Task: estimate the PBEsol ΔSCF on r²SCAN+rVV10 geometries result for a C atom (in C7H9O2Si; bonded to 2 C and Si) of the adsorbed product of the step O-SiPh(OMe)2* + H2O → O-SiPh(OH)(OMe)* + MeOH (earlier: SiPh(OMe)3 binds at O-H and loses OMe as MeOH) on amorphous SiO2 with a surface OH density of 4.1 nm⁻² (surface concentration Γ = 0.69 nm⁻²) (remark: not checked against measurements; one small patch, and a learned potential made the glass; the surface is metastable, as it has a lower form; the product may have lower forms).
Answer: core-level C 1s binding-energy shift (relative to C bonded to 2 C and Si in gaseous SiPh(OMe)3) -0.07 eV

Task: estimate the r²SCAN ΔSCF on r²SCAN+rVV10 geometries result for a C atom (in C2H6N; bonded to 3 H and N; one of 2 alike) of the adsorbed product of the step SiMe3(NMe2) → SiMe3* + NMe2* on clean Si(100)-p(2×2) surface with asymmetric dimers (surface concentration Γ = 0.85 nm⁻²) (remark: not checked against measurements; the product may have lower forms).
Answer: C 1s CLS (reference: C bonded to 3 H and 1 N in gaseous TMSDMA) -0.92 eV, initial-state term of the carbon 1s core-level shift (CLS), taking carbon bonded to 3 H and N in an isolated (CH₃)₃SiN(CH₃)₂ molecule as zero 0.85 eV and final-state component of the C 1s CLS vs C bonded to 3 H and N in Me3SiNMe2(g) -1.77 eV

Task: estimate the HSE06 ΔSCF on r²SCAN+rVV10 geometries result for a C atom (bonded to O and Ru; one of 3 alike) of intact adsorbed tricarbonyl(1,3-cyclohexadiene)ruthenium on hydroxylated monoclinic HfO2(-111), with 2.3 terminal OH and 2.3 bridging OH per nm² (coverage 0.76 per nm²) (remark: not checked against measurements; less sure, as electrons probably drifted into a level that the hole pulls down).
Answer: core-level C 1s binding-energy shift (relative to C bonded to O and Ru in gaseous Ru(chd)(CO)3) -0.18 eV

Task: estimate the PBEsol ΔSCF on r²SCAN+rVV10 geometries result for a C atom (in C4H10Ga; bonded to 3 H and C; C-C 1.53 Å) of reacted GaEt3 (split into C4H10Ga (on Al and O) and C2H5 (on Al)) on bare alpha-Al2O3 (0001) (surface concentration Γ = 0.73 nm⁻²) (remark: not checked against measurements; other products may be lower).
Answer: shift in carbon 1s binding energy from that of carbon bonded to 3 H and one C in gaseous triethylgallium (TEG) 0.60 eV

Task: estimate the r²SCAN ΔSCF on r²SCAN+rVV10 geometries result for a C atom (in C14H17Ru; bonded to 2 H and 2 C; one of 2 alike) of the adsorbed product of the step Ru(EtCp)2 → C14H17Ru* + H* (Ru(EtCp)2 dissociates at a C-H bond of an ethyl's CH3) on bare Ir(111) (coverage 0.98 per nm²) (remark: not checked against measurements; the product may have lower forms).
Answer: core-level C 1s binding-energy shift (relative to C bonded to 2 H and 2 C in gaseous Ru(EtCp)2, after adding the adsorbate-free surface's work function) -0.45 eV, initial-state part of the C 1s shift (relative to C bonded to 2 H and 2 C in gaseous Ru(EtCp)2, after adding the adsorbate-free surface's work function) 1.32 eV and final-state (screening) part of the C 1s shift (relative to C bonded to 2 H and 2 C in gaseous Ru(EtCp)2, after adding the adsorbate-free surface's work function) -1.77 eV

Q: What does r²SCAN ΔSCF on r²SCAN+rVV10 geometries give for a C atom (in C3H2CoNO4; bonded to O and Co; one of 3 alike) of reacted Co(CO)3(NO) (turned into C3HCoNO4 (with H from the slab, on H and Ru)) on Ru(0001) with 1 ML of H in fcc sites (surface concentration Γ = 0.99 nm⁻²) (remark: not checked against measurements; other products may be lower)?
A: The XPS chemical shift of C 1s vs. C bonded to O and Co in the free Co(CO)3(NO) molecule, corrected by adding the adsorbate-free surface's work function is -2.40 eV, the initial-state part of the C 1s shift (relative to C bonded to O and Co in gaseous Co(CO)3(NO), after adding the adsorbate-free surface's work function) is 0.34 eV and the final-state (screening) part of the C 1s shift (relative to C bonded to O and Co in gaseous Co(CO)3(NO), after adding the adsorbate-free surface's work function) is -2.74 eV.

Q: What does r²SCAN ΔSCF on r²SCAN+rVV10 geometries give for a C atom (in C8H24N4Ta; bonded to 3 H and N; one of 8 alike) of reacted Ta(NMe2)5 (split into C8H24N4Ta (on Mo and O) and C2H6N (on Mo)) on Mo(110), with half a layer of O in threefold hollows (2×1) (coverage 0.89 per nm²) (remark: not checked against measurements; other products may be lower)?
A: The shift in carbon 1s binding energy from that of carbon bonded to 3 H and N in gaseous pentakis(dimethylamino)tantalum, after addition of the adsorbate-free surface's work function is -0.36 eV, the initial-state part of the C 1s shift (relative to C bonded to 3 H and N in gaseous Ta(NMe2)5, after adding the adsorbate-free surface's work function) is 1.71 eV and the final-state (screening) part of the C 1s shift (relative to C bonded to 3 H and N in gaseous Ta(NMe2)5, after adding the adsorbate-free surface's work function) is -2.07 eV.